Compound; Symmetry; System; Functional; Remark; E_surf [J m-2]
LiPN2; I-42d; (211) surface plane; r2SCAN meta-GGA; may be polar; 2.53